[Mo(SO4)(H2O)5]⁺(aq), octahedral, quartet, ligand bound by 1 sulfuryl O; ligand, in any protonation state: sulfate by ωB97M-V/SMD//B3LYP-D4 with no outer waters → Mo partial atomic charge (IAO) 1.54 e, IAO fragment charge of the SO4 ligand -1.47 e, mean IAO charge of the aqua ligands 0.18 e, most positive H atomic charge (IAO) 0.451 e, spin population at the Mo center 2.87